DFT results

r2SCAN meta-GGA predicts that AuPt4La2P3 (P-4m2, #115) has a mean Bader atomic volume of lanthanum of 20.0 Å³, a mean Bader atomic volume of platinum of 20.1 Å³, a mean Bader atomic volume of gold of 19.8 Å³ and a mean Bader atomic volume of phosphorus of 15.8 Å³. r2SCAN meta-GGA predicts that Y3Mg7 (C2/m) has a C46 of -7.1 GPa.